{"compound": "Mg3TiRh4", "space_group": "P4/mmm", "system": "Au substituting for Rh, 1 in 16", "method": "r²SCAN", "substitutional energy [eV]": -0.1}
{"compound": "CaZnGe", "space_group": "P63/mmc", "system": "(11-20) surface plane, film thickness 8.5 Å", "method": "r²SCAN", "ionization energy [eV]": 3.7}